Simulation summary

We ran r2SCAN ΔSCF on r2SCAN+rVV10 geometries on an I atom (bonded to Zn of the surface; accepting an H bond from O; one of 2 alike) of reacted SiH2I2 (split into SiH2 (on O) and 2 × I (on Zn)) on hydroxylated wurtzite ZnO(0001) with a bridging OH density of 5.6 × 10¹⁴ cm⁻² (adsorbed at an areal density of 0.92/nm²) (remark: its lab check passed, but had no case like this; the slab has an unscreened polarization field; the slab's own field lowers the top's lines by roughly 0.2 eV against the substrate's; other products may be lower) and found that its BE(I 3d5/2) relative to E_vac of the surface prior to adsorption (single-line experimental calibration) is 622.51 eV.